When Pd(111) on BaF2(111) (fluorite structure) is calculated with r2SCAN+rVV10 (remark: this method failed a lab check: a work of adhesion's change between two substrates), the work of separation is 0.64 J/m², the work of adhesion (at most twice the metal's surface energy) is 0.64 J/m² and the contact angle is 131 degrees.
When the IrSi(001)/Si(111) interface is calculated with DFT (r2SCAN) (remark: an idealized interface; this method failed its lab check), the electron barrier is 0.61 eV and the hole barrier is 0.17 eV.
We ran r2SCAN with HSE06 band edges on a crystalline MoRu gate electrode on a-HfSiO<sub>4</sub>, interfacial oxygen 4.5 nm⁻² (remark: a learned potential made the glass; doubtful) and found that its hole barrier is 4.013 eV.
We ran r2SCAN+rVV10 with HSE06 band edges on R-3m RbYS2(10-14) on R3m BaTiO3(11-20) and found that its valence offset (film less substrate) is 2.23 eV and its conduction offset (film less substrate) is 1.79 eV.
We ran r2SCAN with HSE06 band edges on a crystalline Nb<sub>3</sub>HfN<sub>4</sub> gate electrode on a-ZrO<sub>2</sub> (remark: a learned potential made the glass; doubtful) and found that its hole barrier is 4.306 eV.
We ran dielectric-dependent PBE0 on the a-Pr<sub>0.7</sub>Ga<sub>0.3</sub>O<sub>1.5</sub>/Ge heterojunction (remark: a learned potential made the glass; this method failed its lab check; 4f levels left out) and found that its calculated insulator gap is 5.153 eV.
We ran DFT (r2SCAN) on Al3Ca on amorphous Al2O3 (remark: a learned potential made the glass) and found that its work function of the parted electrode is 2.688 eV and its unrelaxed work of separation is 1.601 J/m².
We ran DFT (r2SCAN) on nitrogen occupying germanium or silicon sites at the interface of silicon grown on (001)-oriented Si<sub>0.75</sub>Ge<sub>0.25</sub> (1.66 x 10^14 cm^-2) (remark: another sort of site lies lower; the alloy is an ordered stand-in; a nearly equal site gives another shift) and found that its energy relative to the main interface site (in place of Si, in the interior of Si0.75Ge0.25) is 0.08 eV, its energy relative to the main interface site (as an interstitial, in the interior of Si0.75Ge0.25) is -0.35 eV, its energy relative to the main interface site (in place of Ge, in the interior of Si0.75Ge0.25) is 0.01 eV, its energy relative to the main interface site (in place of Ge, in the sixth atomic layer of Si0.75Ge0.25) is 0.01 eV, its energy relative to the main interface site (in place of Ge, in the third atomic layer of Si0.75Ge0.25) is 0.03 eV and its energy relative to the main interface site (in place of Si, in the third atomic layer of Si0.75Ge0.25) is 0.02 eV.
We ran r2SCAN+rVV10 with HSE06 band edges on F-43m InAs (110) on I4/mmm Ba<sub>2</sub>ZnN<sub>2</sub> (110) and found that its valence offset (film less substrate) is 0.04 eV and its conduction offset (film less substrate) is -0.85 eV.
When a film of Pmc2<sub>1</sub> AlGaN<sub>2</sub> (010) [wurtzite (10-10)] on Ia-3 Sc<sub>2</sub>O<sub>3</sub> (100) is calculated with r2SCAN+rVV10, the work of separation is 1.40 J/m², the shortest distance across is 1.90 Å and the interface dipole is 1.56 eV.
We ran r2SCAN+rVV10 on a film of I-42d CdSnAs<sub>2</sub> (110) on F-43m CuI (110) and found that its work of separation is 0.84 J/m², its shortest distance across is 2.30 Å and its interface dipole is 0.02 eV.
When the BaSn<sub>x</sub>Ge<sub>1−x</sub>O<sub>3</sub> (x = 0.25)/La<sub>x</sub>Y<sub>1−x</sub>ScO<sub>3</sub> (x = 0.5) interface, strained to La<sub>0.5</sub>Y<sub>0.5</sub>ScO<sub>3</sub> (001) is calculated with a dielectric-dependent hybrid + spin-orbit coupling (remark: this method failed a lab check: barrier for electrons), the electron barrier from the first layer into the second is 4.704 eV.
We ran r2SCAN+rVV10 on a film of Fm-3m HoS (100) on Fm-3m LiI (100) and found that its shortest distance across is 2.46 Å and its interface dipole is 0.57 eV.
When F-43m BAs (110) with a Pm-3m FeRh (110) overlayer is calculated with r2SCAN+rVV10 with HSE06 band edges (remark: this method failed a lab check: a barrier's change between two metals on one substrate), the electron barrier is 1.24 eV and the hole barrier is 0.52 eV.
We ran r2SCAN+rVV10 on Pm-3m YZn(111) on P63/mmc WSe2(0001) and found that its shortest distance across is 2.84 Å and its interface dipole is -1.50 eV.
When V5Si3 on Si(110), with segregated B is calculated with r2SCAN with HSE06 band edges (remark: this method failed its lab check), the electron barrier is 0.53 eV and the hole barrier is 0.59 eV.